crystal, method, remark, "E_bind (neutral defects, positive means attraction) [eV]"
substitutional oxygen pair on neighboring S sites in opposite sublayers of substrate-free monolayer MoS₂ (2H phase), DFT-HSE06, not checked against measurements, 0.16
substitutional Ti on the W site next to S vacancy in freestanding 2H-WS₂ monolayer, r²SCAN+rVV10, not checked against measurements, 0.21